DFT results

| formula | system | functional | remark | proportion of the CBM wavefunction residing on V [%] | spin splitting at the bottom of the conduction band (E<sub>minority</sub> − E<sub>majority</sub>) [eV] |
|---|---|---|---|---|---|
| 2H polytype of MoSe<sub>2</sub> (P63/mmc) with vanadium replacing 12.5% of the molybdenum (2.0×10²¹ dopant atoms per cm³) | ordered uncharged dopants in a bulk layered crystal, r2SCAN+rVV10-optimized lattice of the undoped material, spin-orbit effects ignored | r²SCAN on r²SCAN+rVV10 geometries | not checked against measurements | 14 | 0.057 |